{"formula": "NaAgS", "sg": "I4/mmm", "xc": "DFT (PBE)", "elastic constant C13 [GPa]": 10.38, "elastic constant C33 [GPa]": 47.01, "elastic constant C44 [GPa]": 1.22, "Poisson's ratio from the Hill-averaged bulk and shear moduli": 0.393}